rock salt GaN with Zn on 4.17% of the cation sites and Ti on 4.17% of the cation sites, stress-free, one quasi-random Ga44Zn2Ti2N48 cell | r2SCAN (remark: not checked against measurements) | lattice parameter a 4.226 Å
gas-phase dissociation Mo(EtCp)(CO)(NO) → Mo(CO)(NO) + EtCp | PBE0-D3(BJ)//ωB97X-D3(BJ) (remark: not checked against measurements; the double hybrid and the other functionals disagree; a ground state's spin is unsure) | energy required to break the bond at T = 0 K 4.43 eV
amorphous phase of In-Ga-Zn-O with 2:1:2 cation stoichiometry, O atom (neighbours Zn at 1.97 Å (which has 4 O), Zn at 2.04 Å (5 O), In at 2.11 Å (5 O), In at 2.18 Å (6 O)), quenched sample no. 4, free of defects, convolved with a 1 eV broadening function, energies calibrated on the observed peak of ZnO | LAK with a full core hole on r2SCAN geometries (remark: not checked against measurements; a learned potential made the glass) | O K-edge XAS peak cross-section (1st of 3 peaks) 1.20 Mb | peak absorption cross section at the oxygen K edge (2nd peak out of 3) 0.83 Mb | peak absorption cross section σ$_{peak}$ at the oxygen K edge (3rd peak out of 3) 0.49 Mb
amorphous SiO2, one HCl molecule, at one cell's lowest site, centred 3.21 Å from the nearest atom of the undisturbed glass, closest contact H to O 2.01 Å | rev-vdW-DF2 on r2SCAN+rVV10 geometries (remark: not checked against measurements; a learned potential made the glass) | E$_{sol}$ (vs. free gas, < 0 if bound) -0.42 eV
NbC in Fm$\bar{3}$m, no. 225, cation-centered coherent twin boundary (CTB) on (111) | RPBE on r2SCAN geometries (remark: not checked against measurements) | fault energy per unit area 183 mJ/m²
a free-standing (001) film of 6 cation layers cut from polar orthorhombic (Pca21) Hf0.5Zr0.5O2, polar axis c, Hf and Zr in alternate planes, 1×2 cell, with 3 × (F⁻ added on the positive face and O replaced by F on the negative face) per 53 Å² cell | r2SCAN+rVV10 (remark: the same calculation in HSE06 missed its lab check; it may have no barrier to the lower form; only metastable; the k-mesh can miss a band edge) | E$_{vac}$ − E$_{VBM}$(bulk) at the positive polar surface 7.68 eV | bulk-referenced IP on the negative side of the polarization 7.82 eV
o-HfO$_{2}$ (Pca2₁, polar) with 1.56% of O sites vacant and uncompensated, (001) film at +2% biaxial strain, Hf32O63 cell, uniform polarization reversal with oxygen crossing the cation planes, through Pbcm | LDA (remark: the same calculation in r2SCAN+rVV10 missed its lab check; real films switch at far lower fields) | intrinsic coercive field from the maximum slope of the switching path, forward 15.6 MV/cm | intrinsic coercive field from the maximum slope of the switching path, backward 15.7 MV/cm
free pair of neutral calcium and lanthanum atoms, lowest-energy state found, zero impact parameter, as a function of c.m. collision energy | scalar-relativistic Hartree-Fock (remark: not checked against measurements) | apsis of the collision at 1 eV 2.711 Å | apsis of the collision at 3 eV 2.313 Å | apsis of the collision at 10 eV 1.902 Å | apsis of the collision at 30 eV 1.544 Å | apsis of the collision at 100 eV 1.171 Å | apsis of the collision at 300 eV 0.880 Å
freestanding ($\bar{1}$01)-oriented monoclinic HfO$_{2}$ (P21/c) thin film with a thickness of 7 cation layers, no adsorbates | r2SCAN+rVV10 (remark: the same calculation in HSE06 missed its lab check; the k-mesh can miss a band edge) | ionisation potential from the bulk valence band maximum averaged over the two faces 7.06 eV
gas-phase reaction V(NtBu)(NMe2)3 → V(NtBu)(NMe2)2 + NMe2 | a collision-limit estimate on PBE0-D3(BJ) (remark: not checked against measurements) | upper limit of log10 k∞ (k∞ in s⁻¹) at 200 °C -9.0 | upper limit of log10 k∞ (k∞ in s⁻¹) at 300 °C -3.8 | upper limit of log10 k∞ (k∞ in s⁻¹) at 400 °C -0.2
PEt3 adsorbed on hydroxylated α-Al2O3(0001), with 15.3 bridging OH per nm², molecularly adsorbed at 0.73 per nm² | RPBE-D3//r2SCAN+rVV10 (remark: not checked against measurements) | adsorbate binding energy E$_{b}$ (more negative = stronger binding) -0.80 eV
amorphous InGaZnO$_{4}$ (quenching rate = 270 K/ps) containing one interstitial H$_{2}$ molecule, void-adjacent site average | HSE06 (remark: a learned potential made the glass; not checked against measurements) | lowest barrier for an elementary H$_{2}$ migration step at charge 0 0.68 eV | smallest single-jump activation barrier for converting H$_{2}$ into one metal-coordinated H and one OH (q = 0) 0.48 eV
Si dangling bond with mixed Ge/O/Si backbonding near the interface of a HfO$_{2}$/SiO$_{2}$ stack on Si$_{0.5}$Ge$_{0.5}$(001) pseudomorphic to Si, interface 4: lower (001) face of Si$_{0.5}$Ge$_{0.5}$ abutting SiO$_{2}$, 0.4 Å into Si$_{0.5}$Ge$_{0.5}$ | r2SCAN (remark: one site in one model; shallow levels aren't counted) | thermodynamically stable charge state for E$_{F}$ at the Si$_{0.5}$Ge$_{0.5}$ valence band maximum 0.00 e | stable charge state at the CBM of Si$_{0.5}$Ge$_{0.5}$ -1 e
S at the Σ13 (431)[$\bar{1}$11] STGB in fcc Cu, Cu-site substitution, d = 1.2 Å from the GB plane, GB area per solute 0.98 nm² | r2SCAN (remark: this method missed its lab check) | impurity segregation energy with respect to the substitutional position in bulk Cu (negative = attractive) -0.61 eV
the gas-phase dissociation GeFI2⁺ → GeI2 + F⁺ | ωB97M-V//ωB97X-D3(BJ) (remark: not checked against measurements) | ΔE$_{diss}$(0 K) 12.75 eV
AlH(CH$_{3}$)$_{2}$Br* dissociation to Al(CH$_{3}$)$_{2}$Br* + H* on the (110) face of the γ phase of TiAl, Al-terminated | harmonic transition-state theory on optB88-vdW//rev-vdW-DF2 (remark: the same calculation in rev-vdW-DF2 missed its lab check on barriers; the saddle has no imaginary mode on a rigid slab) | log10 of the reverse rate coefficient in s⁻¹ per surface site at 300 °C, for unit coverages of the reacting species 7.3
B at an Ta site in a-Ta$_{50}$Si$_{20}$N$_{30}$, mean value over the sites sampled | r2SCAN (remark: a learned potential made the glass) | Bader charge on the B atom 0.30 e | Bader volume of B 8.0 Å³ | m_B 0.0 Bohr magnetons | distance from B to its nearest neighbor 1.46 Å
the gas-phase dissociative ionization e⁻ + Ni(EtCp) → Ni⁺ + EtCp + 2 e⁻ | ωB97M-V//ωB97X-D3(BJ) (remark: not checked against measurements; unsure, as CCSD(T) disagrees) | E$_{th}$ (thermochemical, 0 K) 10.31 eV
wz-Al$_{0.75}$Sc$_{0.25}$N with a cation-site In concentration of 16.7%, fully relaxed, single Al$_{28}$Sc$_{12}$In$_{8}$N$_{48}$ SQS | HSE06 (remark: not checked against measurements) | lattice parameter a 3.283 Å | unit-cell parameter c 5.152 Å
RhAl in Pm-3m, free-standing 1.8 nm thick (111) film, 21 atomic layers, both faces Al-terminated | PBEsol on rescaled r2SCAN geometries (remark: not checked against measurements) | energy per atom relative to the bulk crystal at 0 K (excess atoms referenced to Al metal) 0.151 eV atom⁻¹ | excess energy per unit nominal surface area at 0 K with metallic aluminum as the reference for surplus atoms 1.66 J m-2
O vacancy with one H inside, in amorphous InSnO (cation ratio In:Sn = 9:1), two H–Sn bonds (1.71 Å, 2.21 Å), first O neighbour of H at 2.52 Å, defect in the -1 charge state | r2SCAN (remark: a learned potential made the glass; this method's wavenumbers just missed their lab check) | highest-frequency H vibrational mode (harmonic) 1865 cm^-1 | Bader charge on H -0.39 e
CCHCHCHCCH$_{2}$CH$_{2}$CHO/Rh(111) adsorption system | rev-vdW-DF2 (remark: some starts fell apart, so it may be short-lived) | nearest-neighbour C_ads–Rh_surf distance 1.97 Å | nearest-neighbour O_ads–Rh_surf distance 2.17 Å | maximum C–C bond distance in the adsorbate 1.53 Å | carbon–oxygen bond length in the adsorbate 1.39 Å
freestanding ($\bar{1}$11)-oriented monoclinic Hf$_{0.5}$Zr$_{0.5}$O$_{2}$ (P21/c) thin film with a thickness of 6 cation layers, Hf and Zr in alternate planes, bare, doped with 2 Gd for Hf and 1 O vacancy per 44 Å² cell, dopants in the second cation layer | one-shot HSE06 on r2SCAN+rVV10 orbitals and geometries (remark: not checked against measurements; includes a move of the O vacancy to the surface; the k-mesh can miss a band edge; 4f levels left out) | ionisation potential of the dopant-side surface 7.22 eV | E$_{vac}$ − E$_{VBM}$ at the far surface 7.56 eV | χ (dopant-side surface) 1.94 eV | far-side electron affinity 2.29 eV | theoretical bandgap (counting any surface states) 5.27 eV
Si2N2O on Si(001), Si dangling bond (backed by three Si, a centre of the Pb family) near the interface, 0.8 Å into the Si from interface 1, total charge 0, reaction: Si-H + HF → Si-F + H2 | RPBE (remark: one path at one site in one model; an end point may not be fully relaxed; not checked against measurements) | E$_{a}$ (forward) 0.20 eV | backward barrier 1.02 eV | reaction energy (negative = exothermic) -0.82 eV